Relaxed structures from a DFT study of an ordered monolayer of the alcohol C12H26O (R-OH → RO* + H*, R = dodecyl, H* on a surface anion) on bare AlN(10-10)

They can include metastable forms, forms that only their symmetry keeps from distorting, and reference structures, such as a clean host or a free molecule. Many lattices were held, and may come from another functional. Learned potentials proposed many of the starting structures, and made any amorphous part.

A slab (40 Al, 24 C, 52 H, 40 N and 2 O atoms), relaxed in rev-vdW-DF2 with the first 40 atoms held:
158
Lattice="-1.9475 10.235 0 -7.8182 1.4622 0 0 0 42" pbc="T T F"
N -2.256 0.931 1
N -7.336 3.856 1
N -4.598 5.318 1
N -1.861 6.78 1
N -6.941 9.704 1
Al -6.512 2.313 1.201
Al -3.774 3.775 1.201
Al -1.037 5.237 1.201
Al -6.117 8.161 1.201
Al -3.379 9.623 1.201
Al -1.162 2.178 1.763
N -4.794 2.39 1.84
N -2.057 3.852 1.84
Al -6.243 5.102 1.763
Al -3.505 6.564 1.763
N -7.137 6.777 1.84
N -4.399 8.239 1.84
Al -8.585 9.489 1.763
Al -5.847 10.951 1.763
N -9.48 11.163 1.84
N -0.898 1.683 3.64
N -5.979 4.608 3.64
N -3.241 6.07 3.64
N -8.321 8.994 3.64
N -5.583 10.456 3.64
Al -0.01 0.019 3.68
Al -5.09 2.944 3.68
Al -2.352 4.406 3.68
Al -7.433 7.33 3.68
Al -4.695 8.792 3.68
Al -2.541 1.465 4.512
N -6.175 1.681 4.535
N -3.437 3.143 4.535
Al -7.621 4.389 4.512
Al -4.884 5.851 4.512
N -8.517 6.067 4.535
Al -2.146 7.314 4.512
N -5.78 7.529 4.535
N -3.042 8.991 4.535
Al -7.226 10.238 4.512
N -2.269 0.949 6.323
Al -3.72 3.668 6.344
N -7.348 3.874 6.338
N -4.607 5.349 6.339
N -1.871 6.795 6.328
Al -3.316 9.512 6.347
N -6.956 9.731 6.34
Al -6.449 2.191 6.355
Al -0.975 5.12 6.353
Al -6.055 8.052 6.354
Al -3.907 0.747 7.223
Al -1.188 2.195 7.216
N -4.799 2.425 7.25
N -2.085 3.868 7.235
Al -6.262 5.141 7.205
Al -3.504 6.604 7.23
N -7.151 6.808 7.238
N -4.403 8.274 7.246
Al -8.608 9.501 7.235
N -9.497 11.18 7.245
N -0.898 1.65 9.025
N -5.57 10.464 9.048
Al -7.782 1.463 9.082
Al -5.105 2.892 9.085
Al -2.309 4.409 9.058
N -5.953 4.585 9.068
N -3.222 6.064 9.057
Al -7.431 7.314 9.116
Al -4.713 8.773 9.077
N -8.343 8.977 9.058
Al -7.687 4.472 9.711
Al -4.943 6.003 9.694
Al -7.285 10.324 9.728
N -6.163 1.663 9.92
N -3.423 3.129 9.908
N -8.506 6.031 9.862
N -5.785 7.546 9.903
N -3.028 8.964 9.9
Al -2.517 1.459 9.962
Al -2.138 7.291 10.044
H -3.538 3.395 10.899
H -3.197 9.3 10.865
O -2.15 1.02 11.599
O -2.018 7.016 11.749
H -7.494 7.254 11.935
H -2.061 4.954 12.076
H -4.112 0.769 12.324
C -1.728 5.895 12.566
C -3.053 0.845 12.68
H -5.76 5.571 12.802
C -8.06 7.215 12.881
H -4.826 8.934 12.865
H -8.194 5.058 13.034
H -2.516 9.822 13.112
H -3.013 1.738 13.337
H -2.303 5.991 13.508
H -7.728 8.075 13.49
C -4.648 9.836 13.485
C -7.75 5.903 13.603
C -6.254 5.645 13.797
H -3.944 4.005 13.908
C -3.201 9.844 13.979
H -6.402 3.503 14.115
H -5.787 6.522 14.287
H -5.343 9.772 14.345
H -3.194 7.728 14.38
H -8.63 9.942 14.355
H -1.048 0.559 14.51
C -5.96 4.388 14.617
H -8.247 5.89 14.593
C -4.473 4.145 14.874
C -2.891 8.661 14.893
H -2.119 2.694 15.227
H -4.572 2.021 15.298
H -4.031 5.054 15.328
C -9.234 10.024 15.28
H -6.899 8.538 15.544
H -6.482 4.474 15.591
H -1.516 6.45 15.73
C -4.2 2.945 15.784
H -3.513 8.726 15.807
H -8.914 10.962 15.773
C -2.725 2.777 16.151
C -8.937 8.836 16.197
H -2.743 0.642 16.516
C -7.452 8.639 16.498
H -0.339 1.395 16.589
H -5.178 7.059 16.593
H -4.793 3.057 16.713
H -2.371 3.695 16.661
H -7.612 6.518 16.9
C -2.448 1.568 17.047
H -7.048 9.546 16.989
H -1.674 7.495 17.147
C -7.161 7.416 17.369
C -0.987 1.462 17.485
H -3.389 5.605 17.595
C -5.666 7.179 17.58
H -6.402 1.523 17.929
H -3.094 1.622 17.945
H -2.96 9.573 17.888
H -0.693 2.397 18.003
H -5.807 5.06 18.005
H -5.212 8.082 18.033
H -7.663 7.532 18.35
C -0.705 0.269 18.4
C -5.34 5.962 18.446
C -3.836 5.728 18.599
C -7.055 1.628 18.813
H -3.369 6.636 19.026
H -3.954 3.6 19.062
H -1.341 0.346 19.301
H -6.731 2.533 19.356
H -5.799 6.085 19.446
H -2.406 4.35 19.519
C -3.494 4.517 19.466
H -8.821 10.996 19.467
H -3.865 4.648 20.495
